Computed values

PET-MAD-S 1.6+D3(BJ) (machine-learned potential) gives tetragonal Hg₄MgSe₅(100) (space group I4̄m2) (4.3 Å film) a surface energy of 0.33 J/m2.

DFT (PBEsol) predicts that hexagonal Cu₃Pd₃Cr(0001) (space group P6₃/m) (11.0 Å film) (remark: not the ground state) has a surface energy of 1.61 J/m2.

r2SCAN+SOC predicts that tetragonal GaRhSr(100) (space group P4/nmm) (4.4 Å film) (remark: doubtful: it includes the strain energy of another functional's geometry) has a surface energy of 0.98 J/m2.

DFT (r2SCAN) predicts that monoclinic Pd₂Co(001) (space group C2/m) (11.9 Å film) has a surface energy of 1.40 J/m2.